Calculated properties

clean p(2×2)-reconstructed Si₀.₅Ge₀.₅(100) surface with asymmetric dimers, Al atom (in CH3AlCl; bonded to C and Cl, and to Ge of the surface) of reacted AlMe2Cl (split into CH3AlCl (on Ge and Si) and CH3 (on Si)), at a coverage of 0.82/nm² | r2SCAN+rVV10 (remark: one random arrangement of the alloy; other products may be lower) | bond length Al-C 1.93 Å | bond length Al-Cl 2.24 Å | bond length Al-Ge (to the surface) 2.40 Å | height above the adsorbate-free surface's top heavy atom 1.0 Å
a-GaZnO (Ga:Zn = 1:2), Zn atom (bonded to 4 O; 2.53 Å from the defect) at interstitial H (charge +1; as a hydroxyl; nearest metals Ga at 2.4 Å, Zn at 2.4 Å, Zn at 2.5 Å, Zn at 2.9 Å and Zn at 3.0 Å) | HSE06 on r2SCAN geometries (remark: such values missed their lab check; a learned potential made the glass; includes a lasting rearrangement of the glass) | quadrupole coupling C_Q of ⁶⁷Zn 23.6 MHz
the gas-phase ligand exchange Pt(CH2CHCH2)2 + Ga(CH3)3 → Pt(CH2CHCH2)(CH3) + Ga(CH2CHCH2)(CH3)2 | PBE0-D3(BJ)//ωB97X-D3(BJ) (remark: not checked against measurements) | reaction enthalpy at 298 K 125.3 kJ/mol
beta-silicon nitride, C–H complex (C_N–Hᵢ), N sublattice position coordinated by 3 Si atoms, mean separation 1.74 Å, total spin magnetization 1 μB (charge state -1), 0 μB (charge state -2), metastable state of the -2 defect | HSE06 + one-dimensional multiphonon theory (remark: one charge is never the lowest (negative U); the pair isn't bound at some charges; such values missed their lab check badly, and real capture can be far faster) | direct multiphonon capture cross-section at 300 K (electron capture at charge -1) 1.6e-21 cm² | direct multiphonon capture cross-section at 150 K (electron capture at charge -1) 5.5e-24 cm² | direct multiphonon capture cross-section at 450 K (electron capture at charge -1) 3.1e-20 cm² | direct multiphonon capture coefficient at 300 K (electron capture at charge -1) 2.3e-14 cm³/s | activation energy of the capture cross-section near 300 K (electron capture at charge -1) 0.21 eV